Calculated properties

| formula | symmetry | theory | formation energy [eV per atom] |
|---|---|---|---|
| Au₃AgGeSb₃ | Pm3̄m | DFT-r2SCAN | 0.09 |